Computed values

According to binary-encounter-Bethe (BEB) theory on Hartree-Fock orbitals with an ωB97M-V threshold, gaseous GeMeBr3 (name: tribromo(methyl)germane) (remark: not checked against measurements) has a k_iz (Maxwellian, T_e = 2 eV) of 3.9e-16 m³/s, a k_iz (Maxwellian, T_e = 3 eV) of 3.6e-15 m³/s, a k_iz (Maxwellian, T_e = 5 eV) of 2.5e-14 m³/s and a k_iz (Maxwellian, T_e = 10 eV) of 1.3e-13 m³/s.